PET-OMAD-S (machine-learned potential) run on LaAlSeS in Pm, -0.8% biaxial strain in the (001) plane finished: energy relative to the unstrained structure = 1.006 meV/atom, average of the two in-plane principal stresses (tension taken as positive) = -0.880 GPa
r2SCAN run on Ga2AlP2As in Cm finished: hole conductivity effective mass (directional harmonic mean) = 0.241 mₑ, Hill-averaged shear modulus G_H = 52.39 GPa, E_VRH = 130.1 GPa, ν_VRH = 0.242, H_V (empirical estimate) = 7.911 GPa
PET-MAD-S 1.6+D3(BJ) (machine-learned potential) run on Al5C3N in P6_3mc, +1% biaxial strain in the (0001) plane finished: energy relative to the unstrained structure = 2.786 meV/atom, average of the two in-plane principal stresses (tension taken as positive) = 3.967 GPa
PBEsol run on WCuAl4 in P4/mmm (remark: without LO-TO splitting) finished: highest optical phonon frequency at Γ = 335 cm-1
r2SCAN run on ordered Zr0.5Ti0.5 in P-6m2, 3 + 3 superlattice finished: calculated band gap = 0.0 eV
r2SCAN run on VWO5 in Amm2, on the lattice of RuWO5 finished: mean distance to the closest neighbouring atom = 1.883 Å, average of the 6 shortest interatomic distances from the V site = 1.965 Å
r2SCAN run on Mg3Zn2Se2Te3 in R3m, +1% biaxial strain in the (10-10) plane finished: calculated lowest direct bandgap = 1.315 eV
GLLB-SC run on BeGaAlTe4 in I-4 finished: calculated lowest direct bandgap = 2.398 eV
HSE06 run on Y2Zn2Al4SiGe in Amm2 finished: calculated band gap = 0.0 eV
LDA run on CdSiPSb in I2_12_12_1 finished: hole conductivity effective mass (directional harmonic mean) = 0.168 mₑ
PBEsol run on Ba2RuRhGe2 in P-4m2, -1% uniaxial strain along [100] finished: lattice parameter c = 8.376 Å, ρ = 6.767 g/cm³, mean distance to the closest neighbouring atom = 2.739 Å, smallest first-neighbour distance of ruthenium = 2.454 Å, longest Ru bond length in the first coordination shell = 2.468 Å, avg. transverse strain ε_T = 0.560 %
MACE-MPA-0 (machine-learned potential) run on MoPt in Amm2 finished: heat of formation = -0.2 eV per atom
PBEsol run on Nb5Fe in P4/mmm, +0.8% biaxial strain in the (001) plane finished: magnetization M = 0.1 μ_B/atom
PBEsol+SOC run on WCo4Al3 in I4/mmm, on the lattice of WRu4Al3 finished: magnetization M = 0.4 μ_B/atom
r2SCAN run on KScO2 in R3m finished: wavenumber of the lowest-lying optical phonon at the Brillouin zone centre (negative if imaginary) = 114.2 cm-1, isotropic average of the lattice thermal conductivity tensor at 300 K = 10.58 W/(m·K), 300 K lattice thermal conductivity (LTC) transverse to the c axis = 12.58 W/(m·K), lattice thermal conductivity in the c direction at 300 K = 6.577 W/(m·K), Tr(κ_L)/3 at 300 K with zero isotopic mass variance = 10.66 W/(m·K)
HSEsol run on Zr2N in I4_1/amd (remark: without LO-TO splitting) finished: highest optical phonon frequency at Γ = 559 cm-1